Computed values

r²SCAN run on Na5H7Se4O18 (space group P-1) finished: heat of formation = -1.2 eV atom⁻¹
r2SCAN+rVV10 run on AgCdGaTe3 (space group I-42d) finished: magnetic moment per atom = 0.0 μB/atom